DFT results

* ScAl (Pm-3m, No. 221), interstitial H (H_i) diffusion, without tunneling correction: r2SCAN + harmonic transition-state theory (remark: not checked against measurements) log10 of the diffusion coefficient in m²/s at 100 °C -10.3, log10 of the diffusion coefficient in m²/s at 400 °C -8.4, log10 of the diffusion coefficient in m²/s at 800 °C -7.6, activation energy for diffusion from the Arrhenius slope at 400 °C 0.31 eV, common logarithm of the diffusion frequency factor D₀ in m²/s at 400 °C -6.1
* HfO2:Si (antipolar Pbca, 12.5% of cation sites, adjacent cation planes ⊥ polar-phase b filled sequentially), no external stress, supercell composition Hf28Si4O64: r2SCAN+rVV10 ECN of Si 4.5, average length of bonds to Si 1.726 Å, ECN of Hf 6.7, average length of bonds to Hf 2.127 Å, ECN of O 2.9, average length of bonds to O 2.032 Å
* reaction ScCp2Cl* + H* → ScCpCl* + CpH* on Sc/Si-terminated ScSi(010) (axes c < a < b): harmonic transition-state theory on r2SCAN+rVV10//rev-vdW-DF2 (remark: the same calculation in rev-vdW-DF2 missed its lab check on barriers; the saddle is only one stage's, and another may be higher; DFT didn't follow the whole path) lg(kf/s⁻¹) at 200 °C, site-normalised, unit coverages -2.2, lg(kf/s⁻¹) at 300 °C, site-normalised, unit coverages 0.5, lg(kf/s⁻¹) at 400 °C, site-normalised, unit coverages 2.4
* hydroxylated monoclinic ZrO2(-111), with 4.5 bridging OH per nm², reaction O-H* + MoO2Cl2 → O-MoO2Cl* + HCl at a full inhibitor layer of butanethiol (bound by BuSH + OH* → C4H9S* + H2O; 3.0 per nm²), less one molecule per cell,, 1.33 nm² cell: rev-vdW-DF2//r2SCAN+rVV10 (remark: not checked against measurements; from a constrained structure, not a true saddle; the products lie above the transition state) transition-state energy referenced to the reactants at infinite separation -0.78 eV, ETS(inhibited) − ETS(uninhibited), each at its best site 0.93 eV
* Mn at the Σ7 (321)[-111] symmetric tilt grain boundary in fcc Ir, substituting for Ir, 3.62 solute atoms per nm²: r2SCAN shortest Mn-Ir contact 2.71 Å, Bader-analysis charge state of the manganese solute (negative = electrons gained) 1.00 e, dilation normal to the GB plane relative to the clean GB -0.02 Å, Mn dopant magnetic moment 3.53 μ_B
* β-Si3N4(0001) surface terminated with 6.0 NH2 and 6.0 NH per nm², band of the symmetric N-H stretch of weakly hydrogen-bonded NH2 bonded to Si (2 modes per cell) at the reacting site after the step N-MoF5* + N2H4 → N-MoF4(NHNH2)* + HF (earlier: MoF6 binds at N-H and loses F as HF; one surface proton had also moved), supercell cross-section 1.5 nm²: rev-vdW-DF2 (remark: the product may have lower forms) average length of the stretching bonds 1.021 Å
* Os adatom on free-standing monolayer 2H-MoTe2: rev-vdW-DF2 (remark: the same atoms are lower as another defect; not checked against measurements) binding energy of the free neutral atom to the sheet (positive if bound) 3.05 eV
* CsCl-type RuAl Σ3 (112)[1-10] symmetric tilt boundary with Zn replacing Al, GB solute coverage = 1.15 atoms nm⁻²: PBEsol + Landauer transport (remark: the same calculation in r2SCAN missed its lab check on pure metals' clean boundaries; may not be converged) solute-induced increase in specific grain boundary resistance 0.018 fΩ m², resistance-area product 0.640 fΩ m², ⟨R⟩, average electron reflection probability 46.6 %, area-normalized Landauer conductance 0.7285 ×10¹⁵ S/m²